monoclinic IGZO (InGaZnO<sub>4</sub>) [P2/m], technetium at the gallium position, no cation disorder, net spin moment per supercell 3 μB in charge state +1 and 4 μB in charge state 0
functional: DD-r2SCAN
remark: such barriers missed their lab check, and real ones can be far lower
classical electron-capture energy barrier from the crossing of the configuration-coordinate curves, initial charge +1: 0.04 eV
Marcus activation energy for electron capture by the defect in charge state +1: 0.03 eV
classical hole capture barrier at charge 0 from the configuration coordinate diagram: 0.66 eV
activation barrier for capture of a hole at charge 0, Marcus model: 0.49 eV

hydrogen substituted on the oxygen site at the 180° domain wall on (100) in ferroelectric Pca2_1 HfO₂, with the tetragonal pattern reversed and the polar layers in register, charge +1, defect at (0.25, 0.75, 0.25) of the non-polar parent's cell, 3-fold O site, one defect per 51 Å² of wall
functional: LDA on r2SCAN+rVV10 geometries
remark: not checked against measurements; the wall slides freely from some places; uncorrected for its images' field, which can attract the wall
binding energy of the defect to the domain wall, positive for attraction: 0.384 eV

bare Cu(111) slab, tetrakis(ethylmethylamido)hafnium adsorbed on a full inhibitor layer of acetic acid (bound by AcOH → C2H3O2* + ½ H2; 6.7 per nm²), 1.48 nm² cell, gas at 10 Pa
functional: transition-state theory on rev-vdW-DF2//r2SCAN+rVV10
remark: not checked against measurements; with estimated vibrations
log10 of the equilibrium fractional coverage by the intact molecule at 250 °C, ignoring reactions: -12.7

α-cristobalite SiO₂(101) surface with a coverage of 4.9 Cl/nm², etch step (*O)3SiCl + HF(g) + NH3(g) → (*O)3SiF + HCl(g) + NH3(g) (HF replacing Cl, with NH3 as the proton's relay), 1.63 nm² cell
functional: r2SCAN+rVV10
energy of the highest occupied state of the initial slab, referenced to vacuum: -8.57 eV
energy of the lowest unoccupied state of the initial slab, referenced to vacuum: -1.77 eV
position of the slab's highest occupied electronic level after the step and loss of any gaseous product (vacuum level set to zero): -8.61 eV
lowest unoccupied eigenvalue of the reacted slab, referenced to the vacuum level, with no gas-phase products present: -1.82 eV

Ir [Fm3̄m, No. 225], ledge along [010] on the (100)-oriented surface, unreconstructed, one layer high, from the vicinal (501) surface with terraces 9.6 Å wide
functional: r2SCAN+rVV10 on rescaled PBEsol geometries
remark: such dipoles came out smaller than the few measured ones
step-edge dipole p_step per unit cell along the step (positive if the work function drops): 0.295 D

a-In-Ga-Zn-O (In:Ga:Zn = 1:3:2) containing an H_i defect, 168-atom sample no. 8, Fermi level at the conduction band minimum, against ½H2
functional: HSE06 (relaxed in HSE06)
remark: a learned potential made the glass; not checked against measurements
formation energy at the most stable site in charge state +1: -0.66 eV
energy of formation at the most favourable site (charge -1, only the hydride included at -1): 0.37 eV

bare AlN(10-10), surface Al atom (bonded to 3 N, and to O of the adsorbate; 0.1 Å above the adsorbate-free surface's top heavy atom) beside intact adsorbed acetylacetone (enol), coverage 1.08 per nm²
functional: HSE06 ΔSCF on r2SCAN+rVV10 geometries
remark: its lab check passed, but had no case like this; its calibration, in a metal, may not carry over; at best metastable, as a reacted form is lower
Al 2p3/2 binding energy (referenced to the vacuum level of the adsorbate-free surface, calibrated to one measured line): 78.34 eV

gas-phase electron-impact dissociative ionization BrF₄ + e⁻ → F⁺ + BrF₃ + 2e⁻
functional: B2GP-PLYP-D3(BJ)//ωB97X-D3(BJ)
remark: not checked against measurements
thermochemical threshold at 0 K: 18.41 eV

amorphous Ga₂O₃, O atom (neighbours Ga at 1.76 Å (which has 4 O), Ga at 1.84 Å (4 O), Ga at 2.31 Å (5 O); 2.77 Å from the defect) at an O vacancy (charge +2; the missing O was bonded to 3 Ga; nearest metals Ga at 2.1 Å, Ga at 2.4 Å, Ga at 3.0 Å, Ga at 3.2 Å and Ga at 3.5 Å)
functional: LAK ΔSCF on r2SCAN geometries
remark: not checked against measurements; a learned potential made the glass; the structure isn't a minimum in HSE06; includes a lasting rearrangement of the glass; without the cell's charged background, about 0.2 eV higher per unit of positive charge
O 1s core-level shift (CLS) from the mean O binding energy in the pristine film: 0.03 eV

Ni₃C [R3̄c, No. 167], r2SCAN structure
functional: LAK + Boltzmann transport with a constant mean free path
remark: the same calculation in r2SCAN missed its lab check
low-field Hall coefficient R0 for H ∥ a at T = 295 K: -1.06 ×10⁻¹⁰ m³/C
ordinary part of the weak-field Hall coefficient at 295 K for H//c (RH < 0 if electron-like): 1.25 ×10⁻¹⁰ m³/C
ordinary RH at 295 K (low-field limit, directional average, negative if electron-like): -0.293 ×10⁻¹⁰ m³/C

[Co(C₂H₂N₃)(H₂O)₅]+ in water, octahedral, quartet, ligand bound by 1 ring N; ligand, in any protonation state: 1,2,3-triazole
functional: ωB97M-V/SMD//B3LYP-D4 with no outer waters
WBI(Co–N_ring): 0.25
Wiberg bond order between Co and coordinated water: 0.15

Al3Sc [Pm-3m], I trapped at a vacancy of Al, I next to 4 Sc and 8 Al
functional: DFT-r2SCAN
remark: rough, from a coarse k-mesh
relaxation volume ΔV_rel: 16.4 Å^3